DFT results

In experiments on FeCl2 (trigonal, R-3m), the formation enthalpy is -342 kJ/mol. Calculations on the iron chloride FeCl2 (#122) with r²SCAN+U+rVV10 yield a heat of formation of -1.12 eV per atom.

Calculations on the indium nitride In2N (#156) with DFT (r2SCAN) yield a heat of formation of -0.01 eV per atom.

With r²SCAN+rVV10, we obtain for Hf1 Pt1 Se6 Te1 (#163) a heat of formation of -0.59 eV per atom.

Calculations on CuAuTa2Se5 (P21/m) with r²SCAN+rVV10 yield a heat of formation of -0.66 eV per atom.

Calculations on Zr2Mn3Fe intermetallic (#40) with DFT (r2SCAN) yield a heat of formation of -0.11 eV per atom.

With r²SCAN+rVV10, we obtain for Cu2 O6 Se1 Ti1 (#2) a heat of formation of -1.54 eV per atom.

Calculations on Ta2CoZn intermetallic (#129) (non-spin-polarized) with DFT (r2SCAN) yield a heat of formation of -0.02 eV per atom.

With DFT (r2SCAN), we obtain for Sc5C2 (R-3m) a heat of formation of -0.49 eV per atom.

With r²SCAN+U, we obtain for KMn3Fe2O8(OH)3 (P63/m) a heat of formation of -1.68 eV per atom.

Calculations on PdGeO4 (Cmmm) with DFT (r2SCAN) yield a heat of formation of -1.09 eV per atom.

With DFT (r2SCAN), we obtain for Ga2TiO2 (P21) a heat of formation of -1.79 eV per atom.

With DFT (r2SCAN), we obtain for Ge1 Se3 Tl1 (#14) a heat of formation of -0.35 eV per atom.

Calculations on PtGe3 (R-3m) with DFT (r2SCAN) yield a heat of formation of -0.21 eV per atom.

With DFT (r2SCAN), we obtain for the chromium nickel silicide CrNiSi2 (#4) a heat of formation of -0.28 eV per atom.

With DFT (r2SCAN), we obtain for K4TlAgS4 (I222) a heat of formation of -0.96 eV per atom.

With DFT (r2SCAN), we obtain for the barium titanium nitride BaTi18N18 (#65) (non-spin-polarized) a heat of formation of -1.82 eV per atom.